First-principles data

| compound | space group | system | method | remark | result |
|---|---|---|---|---|---|
| CH₃-precovered Ru(0001) (6.9 CH₃ per nm²) with adsorbed H₂ | - | 1.02 nm² cell | rev-vdW-DF2 | - | closest H(ads)–Ru(surf) contact 1.73 angstrom; d_H–H of the adsorbed species 0.93 angstrom |
| (110) surface of MgF₂ | - | reaction Mg* + 2 F* + 2 Hhfac(g) → Mg vacancy + Mg(hfac)2(g) + 2 HF(g) at a top Mg atom (originally bonded to 5 F), 1.58 nm² cell | ωB97M-V//r2SCAN+rVV10 | r2SCAN+rVV10 missed its lab check on which materials etch | overall energy of reaction per atom etched 4.08 eV |
| tetragonal rutile SnO₂ | - | point defect In(Sn), charge -1, no free-carrier scattering, averaged over directions | PBEsol (partly with r2SCAN force constants) + T-matrix and Boltzmann transport | the same calculation in r2SCAN missed its lab check on dopants that give free carriers; the defect's scattering is probably a little low | defect density required to reduce the lattice thermal conductivity by 10% at 300 K 1.8e+20 cm⁻³ |
| Σ83 (735)[11-2] symmetric tilt grain boundary in fcc Ag | - | - | PBEsol + Landauer transport | the same calculation in r2SCAN missed its lab check | ASR (area-specific resistance) 0.235 fΩ m²; mean electron reflectance 17.1 %; G/A (Landauer) 0.7258 ×10¹⁵ S/m² |
| clean (110) facet of Mo | - | bis(ethylbenzene)molybdenum adsorbed on a full inhibitor layer of aniline (bound by aniline → C6H6N* + ½ H2; 2.6 per nm²), less one molecule per cell,, 1.54 nm² cell | transition-state theory on rev-vdW-DF2//r2SCAN+rVV10 | not checked against measurements; a structure isn't fully relaxed; with estimated vibrations | Arrhenius parameter E_a of molecular desorption at 250 °C 1.44 eV; common logarithm of k_des in s⁻¹ for the molecularly adsorbed species leaving intact at 150 °C 1.9; common logarithm of k_des in s⁻¹ for the molecularly adsorbed species leaving intact at 250 °C 5.2; common logarithm of k_des in s⁻¹ for the molecularly adsorbed species leaving intact at 350 °C 7.4 |
| 2H-WSe₂ | P6₃/mmc | point defect Arᵢ | r2SCAN+rVV10 | - | Bader charge of the Ar atom in charge state 0 -0.05 e |
| a free-standing (111) film of 5 cation layers cut from polar orthorhombic (Pca21) ZrO2 | - | polar axis c, at +3% biaxial strain, bare | r2SCAN+rVV10 | not checked against measurements | average Bader charge on the cations of cation plane 1, counting from the surface with positive polarization charge 2.64 e; average Bader charge on the cations of cation plane 2, counting from the surface with positive polarization charge 2.68 e; average Bader charge on the cations of cation plane 3, counting from the surface with positive polarization charge 2.68 e; average Bader charge on the cations of cation plane 4, counting from the surface with positive polarization charge 2.68 e; average Bader charge on the cations of cation plane 5, counting from the surface with positive polarization charge 2.65 e |
| monoclinic HfO2 | P21/c | interstitial Ru, net spin 1 μB at charge +1 and 0 μB at charge 0 | DFT-HSE06 | - | (0/1+) level relative to the valence band maximum 3.89 eV; (0/1+) level's depth below the conduction band minimum 1.83 eV |
| amorphous In-Ga-Zn oxide (In:Ga:Zn = 3:1:1) | - | In atom (bonded to 5 O; to 6 O without the defect; 3.78 Å from the defect) at an O vacancy holding one H (charge +1; as H on metal; the missing O was bonded to 3 In and 1 Ga; nearest metals Ga at 1.7 Å, In at 2.3 Å, In at 2.6 Å, In at 2.7 Å and In at 3.3 Å) | HSE06 on r2SCAN geometries | such values missed their lab check, which had only other elements; a learned potential made the glass | ¹¹⁵In nuclear quadrupole coupling constant (C_Q) 233 MHz |
| amorphous SiCN:H with a hydrogen content of 39 at.% (simulation cell Si₃₆N₂₂C₂₈H₅₄) | - | reaction Si-C + CH3OH → Si-OCH3 + H-C of one molecule with one Si-C bond, at one 1.9 Å bond picked as typical, with the attacked Si bonded to 1 N and 3 C, and the leaving C to 1 H and 3 Si at angles of 104°, 110° and 121° to the bond | rev-vdW-DF2 on r2SCAN+rVV10 geometries | the same calculation in r2SCAN+rVV10 missed its lab check on reaction energies; the glass is a bond-switching model | overall reaction energy from the free gas molecule and guest-free glass to the product (negative if downhill) 1.65 eV |
| the aqueous cleavage of the Si-O bond of Si(CH3)(OH)2-OSi(OH)3 (a cluster model of a low-k organosilicate) by acid hydrolysis with H3O⁺ | - | 3 further explicit waters, etchant at 1 mol/L, an alternative to the lowest path found, direct path with no adduct | ωB97M-V/C-PCM//B3LYP-D4 | this method missed its lab check; probably too high, as the hydronium must stay beside the bond | Gibbs energy of activation at 25 °C taken as the largest increase from the reactants or any preceding minimum 102.5 kJ mol⁻¹ |
| polar orthorhombic (Pca21) HfO₂ with Be on 3.12% of the cation sites and compensating vacancies on 1.56% of the O sites | - | (001) film at -2% biaxial strain, one quasi-random Hf31BeO63 cell, single domain, axis 1 the long one and 3 along the polarization as counted from fluorite | DFT-PBEsol | not checked against measurements | 33 component of the piezoelectric stress tensor e -1.10 C m⁻²; 31 component of the piezoelectric stress tensor e -0.80 C m⁻²; 32 component of the piezoelectric stress tensor e -1.56 C m⁻²; 15 component of the piezoelectric stress tensor e 0.08 C m⁻²; 24 component of the piezoelectric stress tensor e 0.81 C m⁻² |